transition-state theory on rev-vdW-DF2//r2SCAN+rVV10 run on clean copper (111) surface, reaction CoCp2 → C10H9Co* + H* (by C-H scission; CoCp2 = bis(cyclopentadienyl)cobalt) at a full inhibitor layer of aniline (bound by aniline → C6H6N* + ½ H2; 5.4 per nm²), 1.48 nm² cell, gas at 10 Pa (remark: not checked against measurements; a structure isn't fully relaxed; a surface atom is drawn up, over an unknown barrier; from a constrained structure, not a true saddle; the final products' energy is unknown; with estimated vibrations) finished: log10 of the net rate per site in s⁻¹, ignoring competing reactions (150 °C) = -27.0, log10 of the net rate per site in s⁻¹, ignoring competing reactions (250 °C) = -22.1, log10 of the net rate per site in s⁻¹, ignoring competing reactions (350 °C) = -18.7
a mean-field microkinetic model on r2SCAN+rVV10//rev-vdW-DF2 (worse than guessing on published processes) run on two-step thermal ALD of Ru on Ru(101̄5), with a Ru(C2H5)Cp(CO)2 dose followed by a H₂ dose, doses: 10 Pa for 2 s then 100 Pa for 10 s, with 5 s purges (remark: this model missed its lab check; every site acts as a step edge in the model; the precursor already loosens a ligand as it lands; the model has no sink for the precursor's carbon, so any that stays limits growth; no growth of Ru, with solid C favoured; that may be false, as this functional puts deposition too far uphill) finished: net Ru growth per cycle (300 °C) = 0.12 atoms/nm², net Ru growth per cycle (400 °C) = 0.12 atoms/nm²
r2SCAN run on a-GaZnO (Ga:Zn = 1:1), O atom (neighbours Ga at 1.87 Å (which has 4 O), Ga at 1.88 Å (4 O), Zn at 2.00 Å (3 O); 3.35 Å from the defect) at an O vacancy holding one H (charge 0; as H on metal; the missing O was bonded to 2 Ga and 1 Zn; nearest metals Ga at 1.8 Å, Zn at 2.0 Å, Ga at 2.9 Å, Zn at 3.0 Å and Zn at 3.1 Å) (remark: not checked against measurements; a learned potential made the glass; this form is never the stable one in HSE06) finished: isotropic ¹⁷O hyperfine coupling = -63.4 MHz, principal ¹⁷O hyperfine value (smallest in size) = -53.4 MHz, principal ¹⁷O hyperfine value (middle in size) = -53.6 MHz, principal ¹⁷O hyperfine value (largest in size) = -83.2 MHz
ωB97M-V/SMD//B3LYP-D4 with 12 explicit outer waters run on aqueous [Zr(C6H5O7)(OH)(H2O)4], square antiprismatic, singlet, ligand bound by 1 alcohol O and 2 carboxyl O, protonated at carboxyl O; ligand, in any protonation state: citrate finished: total intrinsic atomic orbital charge on the outer waters = 0.13 e
ωB97M-V/SMD//B3LYP-D4 run on the second transition state in the aqueous cleavage of the In-N bond of In(OH)2(H2O)-NH2 (a cluster model of InN) by HF, 3 further explicit waters, etchant at 1 mol/L, a path on which the metal first binds the new group; at this point: In-N breaks finished: In-N Wiberg bond order (bond to the leaving group) = 0.08, intrinsic atomic orbital charge on the central In = 1.61 e, intrinsic atomic orbital charge on the leaving N = -0.84 e
transition-state theory on optB88-vdW//r2SCAN+rVV10 (no better than guessing on published processes) run on bare Mo(110) versus amorphous Si3N4 with 4.3 NH2 and 4.3 NH per nm², initial uptake of tetrakis(dimethylamido)molybdenum after the inhibitor acetic acid (100 Pa; a full layer wherever it stays), precursor at 10 Pa (remark: r2SCAN+rVV10 missed its lab check on sticking probabilities; first steps on ideal surfaces, not a film's selectivity; one patch of a glass that a learned potential made; the limits are for a further step that takes 1 s or no time; the reference surface relaxed to a lower form; the slab has a lower form; this approach missed its lab check on selectivity; uptake on Si3N4 may be too low) finished: lower limit of log10 of the uptake rate on Mo(110) over that on Si3N4 (150 °C) = 11.7, upper limit of log10 of the uptake rate on Mo(110) over that on Si3N4 (150 °C) = 19.3
HSE06 on r2SCAN geometries run on InGaZnO₄ (amorphous, low density, 5.53 g/cm³), Zn atom (bonded to 4 O; 3.86 Å from the defect) at an O vacancy holding two H (charge +2; as one H on metal and a hydroxyl; the missing O was bonded to 4 In; nearest metals In at 2.3 Å, In at 2.3 Å, In at 2.3 Å, In at 2.6 Å and Ga at 3.6 Å) (remark: such values missed their lab check; a learned potential made the glass; the sign means little, as η is near 1) finished: quadrupole coupling C_Q of ⁶⁷Zn = -22.0 MHz
HSE06-D3(BJ)//r2SCAN+rVV10 with a CCSD(T) cluster correction run on Br-covered Si(111), reaction H(g) + Br* → HBr(g) (abstraction by a radical) at a surface Si atom, 1.15 nm² cell (remark: r2SCAN+rVV10 missed its lab check on barriers) finished: overall barrier (largest rise from any state to a later one, desorption included) = 0.29 eV
PBE0-D3(BJ)/SMD//B3LYP-D4 run on reaction of the F⁻ anion with Ge(OGeH₃)(OH)₂–OGeH₃ (model compound for GeO₂) that cleaves the Ge–O linkage in water, 3 further explicit waters, etchant at 1 mol/L, an alternative to the lowest path found, associative path (remark: this method missed its lab check) finished: Gibbs energy barrier at 25 °C (largest rise from the reactants or any minimum reached first) = 74.9 kJ/mol
RPBE ΔSCF on r2SCAN+rVV10 geometries run on adsorbate-free Ir(111), C atom (bonded to 3 H and N; one of 6 alike) of intact adsorbed HfCp(NMe2)3, coverage 0.98 per nm² (remark: its lab check passed, but had no case like this) finished: core-level C 1s binding energy (from the Fermi level, calibrated to one measured line) = 285.27 eV
r2SCAN+rVV10 run on clean molybdenum (110) surface, reaction Ru(EtCp)2 → C14H17Ru* + H* (by C-H scission; Ru(EtCp)2 = bis(ethylcyclopentadienyl)ruthenium) at a full inhibitor layer of bis(dimethylamino)dimethylsilane (bound by SiMe2(NMe2)2 → SiC6H17N2* + ½ H2; 2.0 per nm²), 1.54 nm² cell (remark: not checked against measurements; the inhibitors move aside, over an unknown barrier) finished: reaction energy (from the separated reactants to the adsorbed products) = -0.93 eV
RPBE on rescaled r2SCAN geometries run on orthorhombic titanium disilicide [Fddd], free-standing (001) nanofilm (thickness 1.7 nm), with a the shortest axis and c the longest, 8 atomic layers, with 5.1 N atoms/nm² adsorbed in an ordered layer on the top face, 300 K, current along [1-10] (remark: not checked against measurements; functionals differ widely on its moments) finished: ballistic conductance per width = 9.87 G₀/nm, ballistic conductance per cross-sectional area = 0.444 ×10¹⁵ S/m², ratio to the bulk's ballistic conductance per area = 0.724, ratio to the bulk's conductivity (at the same constant relaxation time) = 0.446, ratio to the clean film's ballistic conductance (along the same crystal direction) = 0.940
PBE0-D3(BJ) on r2SCAN+rVV10 geometries run on glassy Zn₂SiO₄, reaction Si-O + HF → Si-F + H-O of one molecule with one Si-O bond, at one 1.65 Å bond picked for a low product, with the attacked Si bonded to 4 O, and the leaving O to 1 Si and 2 Zn at angles of 119° and 123° to the bond (remark: a learned potential made the glass) finished: theoretical gap of the cell at Γ (before the molecule comes) = 4.85 eV
ωB97M-V//PBE0-D3(BJ) run on gas-phase reaction BiI3 + H2O → BiI2(OH) + HI (remark: not checked against measurements) finished: reaction enthalpy at 298 K = 92.7 kJ/mol, Gibbs energy of reaction at 298 K and 1 bar = 88 kJ/mol, Gibbs energy of reaction at 500 K and 1 bar = 84 kJ/mol, Gibbs energy of reaction at 700 K and 1 bar = 79 kJ/mol
PBEsol on r2SCAN geometries run on thallium in place of an palladium atom in amorphous Pd₇₈Cu₆Si₁₆, mean over sites (remark: not checked against measurements; a learned potential made the glass; sites were chosen for an easy hop of the host's atom) finished: binding energy to a neighbouring Pd vacancy (positive if they attract) = 0.27 eV
LAK on r2SCAN geometries run on Te-doped GaAs (F-43m, 8.1×10²⁰ cm⁻³, 3.7% of As sites substituted), periodic array of neutral dopants, at the undoped r2SCAN lattice, no spin-orbit coupling (remark: not checked against measurements) finished: number of free electrons per dopant = 1
rev-vdW-DF2//r2SCAN+rVV10 run on otherwise H-terminated Si(110), reaction CH3* + H* → CH4(g) (recombinative desorption) at two bonded surface atoms (Ge-CH3 and Ge-H), 1.25 nm² cell (remark: not checked against measurements) finished: reaction energy (to the separated products) = 0.78 eV, reaction energy (to the adsorbed products, before desorption) = 0.63 eV, desorption energy of the gaseous product = 0.15 eV
ωB97M-V/C-PCM//B3LYP-D4 run on aqueous cleavage of the Si-N bond of Si(NH2)3-N(SiH3)2 (a cluster model of silicon nitride) by water (helped by NH4⁺), 3 further explicit waters, etchant at 1 mol/L, associative path (remark: this method missed its lab check; in ωB97M-V/SMD it lies below a neighboring minimum, so is no barrier from that side) finished: Gibbs energy of the fifth transition state relative to the separated reactants (H transfer, 25 °C) = 33.3 kJ/mol
r2SCAN ΔSCF on r2SCAN+rVV10 geometries run on a-Si₃N₄ with 4.3 NH₂/nm² and 4.3 NH/nm², surface Si atom (bonded to 3 N, and to C of the adsorbate; 0.9 Å below the adsorbate-free surface's top heavy atom) beside reacted C2H4 (inserted into a surface Si-N bond), coverage 0.86 per nm² (remark: its lab check passed, but had no case like this; one small patch, and a learned potential made the glass; the surface is metastable, as it has a lower form; other products may be lower) finished: core-level Si 2p3/2 binding energy (from the vacuum level of the adsorbate-free surface, calibrated to one measured line) = 105.28 eV, core-level Si 2p3/2 binding-energy shift (relative to the substrate's own line) = 0.05 eV, initial-state part of the Si 2p3/2 shift (relative to the substrate's own line) = -0.19 eV, final-state (screening) part of the Si 2p3/2 shift (relative to the substrate's own line) = 0.24 eV
r2SCAN run on a-InZnO (In:Zn = 1:1), Zn atom (bonded to 4 O; 2.70 Å from the defect) at interstitial H (charge -1; as H on metal; nearest metals Zn at 1.7 Å, In at 1.8 Å, Zn at 2.7 Å, Zn at 2.8 Å and Zn at 2.8 Å) (remark: not checked against measurements; a learned potential made the glass; usually not the lowest form at this charge; without the cell's charged background, about 0.2 eV higher per unit of positive charge; with the core hole its sign may differ) finished: initial-state Zn 1s binding-energy shift (relative to its element's mean in the defect-free film) = 0.71 eV, initial-state Zn 1s binding-energy shift (relative to the same atom without the defect) = -0.03 eV
ωB97M-V//ωB97X-D3(BJ) run on gas-phase ZrF₂(OH)₂ fragmenting into ZrF(OH)₂ and atomic fluorine (remark: not checked against measurements) finished: bond dissociation energy at 0 K = 6.70 eV
r2SCAN+rVV10//rev-vdW-DF2 run on reaction Mo(N(CH3)2)* → Mo(CH3NCH2)* + H* on Si-terminated tetragonal MoSi2(112) (remark: this method puts whole depositions too far uphill) finished: reaction energy (each species adsorbed separately) = -0.24 eV
optB88-vdW//rev-vdW-DF2 run on dissociation of adsorbed Ta(NH₂)F₅ to adsorbed TaF₅ and NH₂ on N-terminated ε-TaN(101̄1) (remark: the same calculation in rev-vdW-DF2 missed its lab check; a bond is so stretched that an adsorbate may be little more than its pieces; the barrier may be far too high, as the path may not begin at the reactant's lowest pose) finished: activation barrier from the adsorbed reactant = 0.97 eV
r2SCAN-D4//ωB97X-D3(BJ) run on gaseous MoS2, name: molybdenum disulfide (remark: not checked against measurements) finished: vertical ionization energy = 8.18 eV, adiabatic ionization energy = 8.11 eV, vertical electron affinity = 2.19 eV, adiabatic electron affinity = 2.55 eV, anion vertical detachment energy = 2.92 eV